First-principles data

Q: What does r²SCAN give for La4S2TeSeH4 (space group C2/m) (-0.75% (010) biaxial strain)?
A: The energy relative to the unstrained cell is 1.088 meV/atom and the mean in-plane stress, positive in tension is -1.190 GPa.

Task: estimate the r²SCAN result for InAlN2 (space group I-42d) (-1% uniaxial strain along [001]).
Answer: energy relative to the unstrained cell 0.513 meV/atom and uniaxial stress, positive in tension -1.209 GPa

Task: estimate the LDA result for 2H-tungsten(IV) selenide (applied [11-20]–[0001] shear of +1.5%).
Answer: energy relative to the unstrained cell 0.337 meV/atom and shear stress 0.362 GPa

Q: What does MACE-MPA-0 (machine-learned potential) give for HfCuSn (space group P63mc) (uniaxial [1-100] strain of -1%)?
A: The energy relative to the unstrained cell is 0.960 meV/atom and the uniaxial stress, positive in tension is -1.664 GPa.

Task: estimate the GGA-PBEsol result for SrZnCdF6 (space group P312) (+2% (0001) biaxial strain).
Answer: energy relative to the unstrained cell 3.010 meV/atom and mean in-plane stress, positive in tension 1.590 GPa

Q: What does PET-OMAD-S (machine-learned potential) give for ZrNi5 (space group Cmmm) (+0.8% uniaxial strain along [010])?
A: The energy relative to the unstrained cell is 0.357 meV/atom and the uniaxial stress, positive in tension is 1.198 GPa.

Q: What does PET-MAD-S 1.6 (machine-learned potential) give for TaIrSi (space group F-43m) (uniaxial [111] strain of -1.5%)?
A: The energy relative to the unstrained cell is 3.408 meV/atom and the uniaxial stress, positive in tension is -4.259 GPa.

Q: What does SevenNet-l3i5+D3(BJ) (machine-learned potential) give for In2Ga4PAs5 (space group Pmm2) (uniaxial [001] strain of -2.4%)?
A: The energy relative to the unstrained cell is 2.372 meV/atom and the uniaxial stress, positive in tension is -1.266 GPa.

Task: estimate the SevenNet-l3i5+D3(BJ) (machine-learned potential) result for Zn6S3Se2Te (space group P3m1) (+1.5% biaxial strain in the (0001) plane, other dimensions held).
Answer: energy relative to the unstrained cell 4.344 meV/atom and mean in-plane stress, positive in tension 2.034 GPa

Task: estimate the r²SCAN result for PNO (space group Cc) (+1.5% (001) biaxial strain).
Answer: energy relative to the unstrained cell 0.980 meV/atom and mean in-plane stress, positive in tension 1.241 GPa

Q: What does PET-OMAD-S (machine-learned potential) give for NaCuC2 (space group P4/mmm) (-2% (110) biaxial strain)?
A: The energy relative to the unstrained cell is 11.38 meV/atom and the mean in-plane stress, positive in tension is -5.671 GPa.

Task: estimate the r²SCAN result for Ba2CdB2O6 (space group C2/m) (uniaxial strain ∥ [010]: +3%, transverse dimensions constant).
Answer: energy relative to the unstrained cell 7.711 meV/atom and uniaxial stress, positive in tension 5.827 GPa

Task: estimate the r²SCAN result for In2GaAlAs3P (space group Cm) (-1% (001) biaxial strain).
Answer: energy relative to the unstrained cell 1.905 meV/atom and mean in-plane stress, positive in tension -1.241 GPa

Q: What does PET-MAD-S 1.6 (machine-learned potential) give for FrKI2 (space group R-3m) ((0001) plane strained biaxially by +3%, remaining dimensions unchanged)?
A: The energy relative to the unstrained cell is 5.127 meV/atom and the mean in-plane stress, positive in tension is 0.476 GPa.

Q: What does MEAM (force field) give for B1 aluminium nitride (-1.2% (001) biaxial strain)?
A: The energy relative to the unstrained cell is 4.302 meV/atom and the mean in-plane stress, positive in tension is -6.915 GPa.

Task: estimate the r2SCAN+D3(BJ) result for Hg4ZnS5 (space group I-4m2) (+1% uniaxial strain along [100]).
Answer: energy relative to the unstrained cell 0.360 meV/atom and uniaxial stress, positive in tension 0.478 GPa

Q: What does GGA-PBEsol give for LaCu2BiO2Se2 (space group P4mm) (+1% (100) biaxial strain)?
A: The energy relative to the unstrained cell is 1.583 meV/atom and the mean in-plane stress, positive in tension is 1.463 GPa.

Task: estimate the r²SCAN result for Mg6GeO8 (space group Fm-3m) (-1.5% biaxial strain in the (001) plane).
Answer: energy relative to the unstrained cell 4.870 meV/atom and mean in-plane stress, positive in tension -5.134 GPa

Q: What does r2SCAN+rVV10 give for Mn2CoAl (space group F-43m) ((110) plane strained biaxially by +3%, remaining dimensions unchanged)?
A: The energy relative to the unstrained cell is 25.23 meV/atom and the mean in-plane stress, positive in tension is 9.772 GPa.

Task: estimate the GFN1-xTB (tight binding) result for InN (space group F-43m) (-1.6% biaxial strain in the (001) plane).
Answer: energy relative to the unstrained cell 2.965 meV/atom and mean in-plane stress, positive in tension -1.718 GPa

Task: estimate the GGA-PBEsol result for Mg2In2O5 (space group R3m) (uniaxial [0001] strain of -1.5%).
Answer: energy relative to the unstrained cell 1.475 meV/atom and uniaxial stress, positive in tension -2.418 GPa

Q: What does GGA-PBEsol give for BaBi2Al2O7 (space group R32) (-0.75% (0001) biaxial strain)?
A: The energy relative to the unstrained cell is 0.832 meV/atom and the mean in-plane stress, positive in tension is -1.017 GPa.

Q: What does GGA-PBEsol give for LaMoN3 (space group Pmc21) (uniaxial strain ∥ [010]: +1.6%, transverse dimensions constant)?
A: The energy relative to the unstrained cell is 2.931 meV/atom and the uniaxial stress, positive in tension is 4.454 GPa.

Q: What does r2SCAN-L give for RuGa2 (space group Fddd) (-2% biaxial strain in the (100) plane)?
A: The energy relative to the unstrained cell is 11.25 meV/atom and the mean in-plane stress, positive in tension is -7.801 GPa.